Calculations on ScInGa2O6 in R3 (under an applied pressure of 12 GPa) with GGA-PBE yield an effective mass of electrons of 0.32 mₑ.
Calculations on β-MgCl2 in P-3m1 (+1% biaxial strain in the (0001) plane) with r²SCAN yield an effective mass of electrons of 0.38 mₑ.
With DFT-LDA, we obtain for BiSbSe2Te in R3m (remark: doubtful: the gap is so narrow that the bands may be inverted) an effective mass of electrons of 0.10 mₑ.
Calculations on LuScAl2O6 in Imm2 with mBJ yield an effective mass of electrons of 2.53 mₑ.
Calculations on Ba2BiTaO6 in Pmm2 (under uniaxial strain of +1% in the [001] direction) with GLLB-SC (remark: doubtful) yield an effective mass of electrons of 1.57 mₑ.
Calculations on SnGeHf2O8 in Cmm2 (at 8 GPa) with GGA-PBE yield an effective mass of electrons of 0.44 mₑ.
Calculations on NiO in R-3m (biaxially strained by +3% in the (11-20) plane) with MS2 (remark: doubtful) yield an effective mass of electrons of 1.07 mₑ.
With GGA-PBE, we obtain for La2LuAlO6 in R-3 (remark: doubtful) an effective mass of electrons of 4.03 mₑ.
Calculations on α-CsSnBr3 (biaxially strained by +1% in the (110) plane) with GLLB-SC (remark: doubtful: the result may have an error that comes from the set-up or the analysis) yield an effective mass of electrons of 0.18 mₑ.
Calculations on In2BAlN4 in Pm with GGA-PBEsol yield an effective mass of electrons of 0.16 mₑ.
Calculations on a two-dimensional structure of ordered Ta0.5Nb0.5SeSI2 (in-plane uniaxial ε = +3%, ⊥ shortest lattice translation, other dimensions kept constant) with GGA-PBEsol yield an effective mass of electrons of 1.05 mₑ.
Calculations on InF3 in Pnma (on the lattice of BiF3) with GGA-PBEsol yield an effective mass of electrons of 0.43 mₑ.
Calculations on ZnSnO3 in Pnma (in the CdSnO3 lattice) with r²SCAN yield an effective mass of electrons of 0.19 mₑ.
Calculations on ordered W0.5Mo0.5SeTe in P-6m2 (under biaxial strain of +1.5% in the (0001) plane, other dimensions fixed) with r2SCAN+D3(BJ) (remark: doubtful: the gap is so narrow that the bands may be inverted) yield an effective mass of electrons of 0.61 mₑ.
With r²SCAN, we obtain for ordered Hf0.5Ti0.5O2 in Cm (biaxially strained by +3% in the (010) plane) (remark: doubtful) an effective mass of electrons of 5.05 mₑ.
With GGA-PBEsol, we obtain for In2AlP2As in P3m1 an effective mass of electrons of 0.07 mₑ.
Calculations on NaLiSb2Se4 in Pmm2 (-1% uniaxial strain along [001]) with r²SCAN (remark: doubtful) yield an effective mass of electrons of 0.06 mₑ.
With GGA-PBEsol, we obtain for BaSr2Zr3O9 in P-3m1 (in the BaSr2Ti3O9 lattice) an effective mass of electrons of 0.42 mₑ.
With r²SCAN, we obtain for TiSi4C5 in R3m an effective mass of electrons of 1.01 mₑ.
Calculations on PbZrS3 in Pnma with GGA-PBE yield an effective mass of electrons of 0.85 mₑ.
Calculations on ZnSnO2 in P4mm with DFT-LDA yield an effective mass of electrons of 0.46 mₑ.
With DFT-LDA, we obtain for Li2P3 in C2/m an effective mass of electrons of 0.30 mₑ.
Calculations on beta-GaSe in P63/mmc (biaxially strained by +2.4% in the (0001) plane) with r²SCAN yield an effective mass of electrons of 0.11 mₑ. In experiments on unstrained GaSe (hexagonal, P63/mmc), the electron mass is 1.6 m_e (along c).
With GFN1-xTB (tight binding), we obtain for 15R-SiC in R3m (under biaxial strain of +1% in the (0001) plane, other dimensions fixed) an effective mass of electrons of 0.56 mₑ. Measurements on unstrained SiC (15R, R3m) find an electron mass of 1 m_e.
Calculations on Sc2LuAlO6 in P-6m2 with SCAN yield an effective mass of electrons of 0.59 mₑ.
Calculations on Na2HgO2 in I4/mmm (biaxially strained by +0.8% in the (001) plane) with GLLB-SC yield an effective mass of electrons of 0.76 mₑ.
With GGA-PBE, we obtain for ordered Mg0.5Zn0.5O in Cm (uniaxial ε_[001] = +4.5%, ε_⊥ = 0) an effective mass of electrons of 0.25 mₑ.
With GGA-PBEsol, we obtain for Ga4Al2SbPAs4 in C2 (under biaxial strain of +2% in the (001) plane, other dimensions fixed) an effective mass of electrons of 0.04 mₑ.
Calculations on ordered Cd0.8Hg0.2Te in R3m with r2SCAN+rVV10 yield an effective mass of electrons of 0.06 mₑ.
With mBJ, we obtain for MgTaNbO6 in P42nm an effective mass of electrons of 2.08 mₑ.
With r²SCAN, we obtain for ordered HfSn0.5Si0.5O4 in Imm2 an effective mass of electrons of 0.56 mₑ.
Calculations on ScInSi2O7 in C2 (at 12 GPa) with mBJ yield an effective mass of electrons of 0.81 mₑ.